Computed values

Formula; Case; Method; Remark; ¹⁷O quadrupolar coupling constant C_Q [MHz]
amorphous-phase InGaZnO4; "O atom (bonded to 2 Ga and 1 Zn; 2.90 Å from the defect) at an O vacancy holding two H (charge 0; as two H on metals; the missing O was bonded to 1 Ga and 3 Zn; nearest metals Zn at 1.7 Å, Zn at 1.9 Å, Zn at 2.5 Å, Ga at 3.1 Å and In at 3.4 Å)"; LAK on r2SCAN geometries; "such values missed their lab check; a learned potential made the glass; the sign means little, as η is near 1"; 4.46